First-principles data

[PBE0-D3(BJ)//ωB97X-D3(BJ)] gas-phase dissociative electron attachment e⁻ + Ta(NEt)Cl3 → Ta(NEt)Cl2⁻ + Cl (remark: not checked against measurements): thermodynamic threshold energy at 0 K = 3.58 eV
[ωB97M-V/SMD//B3LYP-D4] the third intermediate in the aqueous cleavage of the Si-N bond of Si(NH2)3-NHSi(CH3)3 (a cluster model of SiCN) by H3PO4, 3 further explicit waters, etchant at 1 mol/L, associative path; at this point: adduct: Si-N Wiberg bond order (bond to the leaving group) = 0.56, IAO charge on the central Si atom = 1.75 e, leaving-nitrogen IAO charge = -0.96 e, Wiberg bond order (WBO) of the new silicon–oxygen bond = 0.76
[r²SCAN] antipolar Pbca phase of ZrO2 with 12.5% of the cations replaced by Gd, another 6.25% by Si and 3.12% of the O atoms removed for charge compensation, 0 GPa, Zr26Gd4Si2O62 quasirandom supercell, single configuration (remark: not checked against measurements): shortest pseudocubic lattice parameter = 5.096 Å, length of the middle pseudocubic axis = 5.147 Å, longest pseudocubic lattice constant = 5.277 Å
[RPBE on rescaled rev-vdW-DF2 geometries] S_Ni in NiAl(110) (Al/Ni-terminated, site depth 2.1 Å) (remark: the same calculation in rev-vdW-DF2 missed its lab check on pure metals): ΔE_subst with H2S(g) → S + H2(g) as the S source and ferromagnetic Ni(s) as the Ni sink = 2.36 eV, energy of segregation from the corresponding site 4.2 Å deep to this site (negative if favorable) = -0.53 eV
[rev-vdW-DF2] RhH(CO)* dissociation to Rh(CO)* + H* at the (111) surface of rhodium: dTS(Rh-H), breaking bond = 1.81 Å, abs(ν_imag) at the TS, rigid slab = 360 cm⁻¹, transition-state net Bader charge of the adsorbate = -0.21 e, zero-point energy correction to the forward activation energy = -0.05 eV
[r²SCAN] cubic cobalt disilicide in Fm-3m, unsupported (111) film with a thickness of 1.84 nm, made, 18 atomic layers thick, terminated on each side by Si 0.77 Å above the next Co plane before relaxation, ordered top-side O adsorption at 8.2×10¹⁴ atoms/cm², [10-1] transport at 300 K (remark: not checked against measurements): width-normalized ballistic conductance at ΔEF = -0.2 eV = 17.8 G₀/nm, width-normalized ballistic conductance at ΔEF = -0.1 eV = 17.0 G₀/nm, width-normalized ballistic conductance at ΔEF = +0.1 eV = 16.6 G₀/nm, width-normalized ballistic conductance at ΔEF = +0.2 eV = 15.3 G₀/nm
[r²SCAN] amorphous ternary oxide containing gallium and zinc in a mole ratio of 1 to 2, Zn atom (bonded to 4 O; 3.55 Å from the defect) at an O vacancy (charge 0; the missing O was bonded to 2 Ga and 1 Zn; nearest metals Ga at 1.5 Å, Ga at 1.6 Å, Zn at 2.0 Å, Zn at 2.7 Å and Zn at 3.6 Å) (remark: such values missed their lab check; a learned potential made the glass): C_Q (e²qQ/h) of ⁶⁷Zn = -20.9 MHz, ηQ = 0.42
[GGA-PBEsol] tetragonal (P42/nmc) HfO2 with Sr on 9.38% of the cation sites and compensating vacancies on 4.69% of the O sites, stress-free, one quasi-random Hf29Sr3O61 cell (remark: not checked against measurements; the tetragonal cell is distorted, and is tetragonal only on average): shortest pseudocubic lattice parameter = 5.097 Å, length of the middle pseudocubic axis = 5.122 Å, longest pseudocubic lattice constant = 5.150 Å
[rev-vdW-DF2] single zinc atom substituted into the iridium lattice 1.8 Å beneath the (100) face (remark: the real surface reconstructs, unlike this one): height h of Zn above the top atoms of the bare surface = -1.91 Å, off-center displacement of Zn = 0.08 Å, Zn–Ir nearest-neighbour distance = 2.67 Å, Bader effective charge of Zn = 0.63 e, Δr_max (host atoms) = 0.05 Å
[HSE06 (partly with r²SCAN force constants) + T-matrix] cubic diamond (carbon), Al_i, q = -1 (remark: not checked against measurements; from a small supercell, whose images affect the defect strongly): resonance frequency for phonon scattering = 9.9 THz
[r²SCAN] O vacancy occupied by two H in amorphous In-Zn oxide with In:Zn = 1:5 (remark: a learned potential made the glass; not checked against measurements): site-to-site standard deviation of the H incorporation energy into the vacancy from H2 gas, per H, q = 0 (empty) and q = 0 (filled), EF at the CBM = 0.11 eV, site-to-site standard deviation of the H incorporation energy into the vacancy from H2 gas, per H, q = +2 (empty) and q = 0 (filled), EF at the CBM = 0.17 eV
[transition-state theory on r²SCAN+rVV10] clean (0001) surface of ruthenium, reaction C2H5S* + H2O → EtSH + OH* at a full inhibitor layer of ethanethiol (bound by EtSH → C2H5S* + ½ H2; 6.3 per nm²), lateral cell area 1.57 nm², under 10 Pa of gas (remark: this method missed its lab check on layers' densities and losses; no saddle was found): log10 of the reaction probability at 250 °C = -10.7
[r²SCAN-D4/SMD//B3LYP-D4] breaking of the Ge-Si bond in a cluster model of SiGe, GeH(SiH3)F-SiH3, on reaction with F⁻ in the aqueous phase, 3 additional explicit water molecules, 1 M etchant, associative mechanism (remark: this method missed its lab check; no saddle was found, so a constrained structure stands in for it): Gibbs energy of the second transition state relative to the separated reactants (Ge-O forms and Ge-Si breaks, 25 °C) = 141.9 kJ/mol
[r²SCAN+rVV10] TaF5 adsorbed on α-cristobalite SiO2(101) with 2.4 OSiMe3 and 2.4 OH per nm², coverage 0.61 per nm², intact (remark: distant slab atoms move, so it may depend on the cell's size; one of several forms of this termination): sum of the net atomic Bader charges over the adsorbate = -0.12 e, change in vacuum level on adsorption = 0.37 eV
[LAK on r²SCAN geometries] low-density amorphous structure of InGaZnO4 at 5.24 grams per cubic centimetre, O atom (bonded to 2 In, 1 Ga and 1 Zn at 1.93 to 2.33 Å), defect-free, melt-quenched sample 7 (remark: such values missed their lab check; a learned potential made the glass; the sign means little, as η is near 1): ¹⁷O QCC (C_Q) = -2.17 MHz
[HSE] tetragonal ditantalum silicide in I4/mcm, r2SCAN-optimized geometry: average Fermi velocity = 5.41 ×10⁵ m/s
[transition-state theory with Eckart tunneling on PW6B95-D3(BJ)//ωB97X-D3(BJ)] gas-phase protolysis Cu(acac)2 + HI → Cu(acac)I + Hacac, Hacac: acetylacetone (enol), acac: acetylacetonate (remark: the same calculation in ωB97M-V missed its lab check on rates; overstated, as the saddle lies below the reactants): log₁₀[k∞(100 °C)/(cm³ molec⁻¹ s⁻¹)] = -14.2, log₁₀[k∞(200 °C)/(cm³ molec⁻¹ s⁻¹)] = -14.1, log₁₀[k∞(300 °C)/(cm³ molec⁻¹ s⁻¹)] = -14.1, log₁₀[k∞(400 °C)/(cm³ molec⁻¹ s⁻¹)] = -14.0
[PBEsol with spin-orbit coupling] monolayer of GeS isostructural with SnS, -2% equibiaxial strain, relaxation seeded with a polar structure (remark: not checked against measurements): valence band maximum relative to the vacuum above (at 0.80 of the way from Γ to X) = -4.264 eV, CB edge position (0.82 of the way from the zone centre to Y) vs. top vacuum level = -3.399 eV
[a collision-limit estimate on r²SCAN-D4//PBE0-D3(BJ)] gas-phase reaction Cr(CO)5(PEt3) → Cr(CO)5 + PEt3 (remark: not checked against measurements): upper-bound log10 k(p→∞) at 200 °C, with k in s⁻¹ = -3.9, upper-bound log10 k(p→∞) at 300 °C, with k in s⁻¹ = 0.3, upper-bound log10 k(p→∞) at 400 °C, with k in s⁻¹ = 3.2
[r²SCAN on HSE06 geometries] monoclinic zirconium oxide in P21/c, Cu_Zr, charge 0, spin 1/2, about C1 symmetry, nucleus: O with 3 Zr at 2.07 to 2.18 Å, 2.67 Å from the atom with the most spin: ¹⁷O quadrupolar coupling constant CQ = 0.96 MHz, local spin population from Voronoi analysis = 0.035 electrons
[ωB97M-V//ωB97X-D3(BJ)] gaseous TeH(tBu), name: (tert-butyl)hydridotellurium (remark: not checked against measurements; spin-contaminated): anion VDE (anion is a weakly bound complex of fragments) = 2.15 eV
[scalar-relativistic r²SCAN] isolated neutral Ar–Pd diatomic system, zero of energy at infinitely separated atoms, lowest electronic state obtained (remark: not checked against measurements): interatomic potential at 0.25 Å = 8759.7 eV, interatomic potential at 0.3 Å = 5835.7 eV, interatomic potential at 0.35 Å = 4013.2 eV, interatomic potential at 0.4 Å = 2794.2 eV, interatomic potential at 0.45 Å = 2009.1 eV, interatomic potential at 0.5 Å = 1483.9 eV
[transition-state theory on rev-vdW-DF2//r²SCAN+rVV10] NH2/NH-terminated amorphous Si3N4 (4.3 NH2/nm², 4.3 NH/nm²), reaction N-H* + RuCpEt(CO)2 → N-RuEt(CO)2* + CpH (RuCpEt(CO)2 = dicarbonyl(cyclopentadienyl)(ethyl)ruthenium), lateral cell area 1.16 nm², under 10 Pa of gas (remark: this method missed its lab check on sticking probabilities; a higher saddle may lie on the way; its edge-sharing tetrahedra may be unusually reactive; one patch of a glass that a learned potential made; the slab has a lower form): Arrhenius activation energy of the reaction from the adsorbed state at 250 °C = 1.45 eV, log10 of the surface reaction rate constant relative to the adsorbed state, k in s⁻¹, T = 250 °C = -1.9, log10 of the rate constant of the reverse reaction in s⁻¹ at 250 °C = 9.2, log10 of the reaction probability at 250 °C = -13.9
[GGA-PBEsol] monoclinic P21/c ZrO2 with 6.25% cation-site Be doping and 3.12% of O sites vacant for charge compensation, 0 GPa, Zr30Be2O62 quasirandom supercell, single configuration (remark: not checked against measurements): orientationally averaged ε∞ = 5.09